Computed values

MS2 run on Ca3W2N6 [I4/mmm], -1.2% biaxial strain in the (001) plane finished: calculated band gap = 0.0 eV
GGA-PBEsol run on Cs2Ag2TiSe4 [C222] finished: static permittivity = 10
MS2 run on BaSrAuAs [F-43m] finished: volume = 29 Å³/atom
HSE06 hybrid DFT run on In2Al3GaP6 [P1] finished: calculated band gap = 2.3 eV
GGA-PBEsol run on KAgO2 [C2/c] finished: static permittivity = 6
GGA-PBEsol run on Tl3NbO4 [Imm2] (remark: without LO-TO splitting) finished: top optical phonon = 814 cm-1
HSE06 hybrid DFT run on Pd2B [Pnnm], -1% uniaxial strain along [001] (remark: without LO-TO splitting) finished: top optical phonon = 578 cm-1
r2SCAN meta-GGA run on CaZr2Pt3 [P4/mmm] finished: resistivity times mean free path, ρλ (along c) = 20.94 10⁻¹⁶ Ω m²
r2SCAN+D4 run on Ba2MgAlBO6 [R3m] finished: mean electronic relative permittivity = 3.393, long-wavelength refractive index (mean over directions) = 1.842, birefringence (extraordinary less ordinary index) = -0.041
HSE06 hybrid DFT run on Hf2Ru3Ni [R-3m] (remark: doubtful: it includes the strain energy of another functional's geometry) finished: energy of formation = -0.4 eV/atom
r2SCAN meta-GGA run on NbTi3 [I4/mmm] finished: bulk modulus = 122 GPa
HSEsol+SOC run on W2CSi [Pmn21] finished: volume = 13 Å³/atom
PBEsol+DMFT run on SrRhO3 [Imma] finished: largest lasting moment of a d shell in the paramagnet = 0.503 μB, largest instantaneous moment of a d shell = 1.405 μB, mass enhancement of the quasiparticles = 1.520
r2SCAN+D3(BJ) run on AlGaSe2 [Cm] finished: volume = 25 Å³/atom
r2SCAN meta-GGA run on V7Cr [I4/mmm], +3% biaxial strain in the (001) plane finished: density of states within about 0.2 eV of the Fermi level = 1.580 states/eV per atom, energy relative to the unstrained cell = 19.03 meV/atom, mean in-plane stress, positive in tension = 6.925 GPa
DFT-LDA run on Ga5Al2PAs6 [R3m] (remark: doubtful: it includes the strain energy of another functional's geometry) finished: energy of formation = -0.4 eV/atom
HSE06 hybrid DFT run on Pd6GeSi2 [P-6] finished: calculated band gap = 0.0 eV
GGA-PBEsol run on yttrium sesquioxide [Pbcn], P = 10 GPa finished: lowest optical phonon at the zone centre (negative if imaginary) = 90.30 cm⁻¹, mean electronic relative permittivity = 4.407, long-wavelength refractive index (mean over directions) = 2.099; vs lab value: Y2O3 (Ia-3) at ambient pressure: electronic permittivity = 3.7 (square of refractive index); Y2O3 (cubic, Ia-3) at ambient pressure: refractive index = 1.93 (at 589 nm)
DFT-LDA run on Pt8Ni2ZnHg [I4/mmm] finished: density of states within about 0.4 eV of the Fermi level = 1.100 states/eV per atom, spin polarisation near the Fermi level = -17.12 %, largest spin moment on one atom = 0.679 μB
HSE06 hybrid DFT run on aluminium orthophosphate [P2/c] finished: calculated band gap = 7.4 eV; vs lab value: AlPO4 (phase not stated): optical gap = 8.1 eV
AM05 run on LiAlSiSe4 [I-4] finished: mean electron mass = 0.77 m_e
r2SCAN meta-GGA run on chalcopyrite-type zinc silicon diphosphide, (001)-plane biaxial strain: +1% finished: energy relative to the unstrained cell = 1.678 meV/atom, mean in-plane stress, positive in tension = 1.452 GPa
GGA-PBEsol run on Zr4Ga3Si5 [Cm] finished: lowest optical phonon at the zone centre (negative if imaginary) = 111.7 cm⁻¹
SevenNet-0 (machine-learned potential) run on ZnAlBSe4 [I-4] finished: lowest optical phonon at the zone centre (negative if imaginary) = 66.28 cm⁻¹